1. V_O close to the interface of SiO2 with unstrained Si0.25Ge0.75(001), 0.0 Å into the amorphous SiO2 from interface 1: TASK (remark: one site in one model; one charge is only metastable; the same calculation in HSE06 missed its lab check) transition level above valence band of Si0.25Ge0.75 (0/-1) 3.52 eV, transition level above valence band of Si0.25Ge0.75 (0/-2) 2.35 eV, transition level above valence band of Si0.25Ge0.75 (-1/-2) 1.18 eV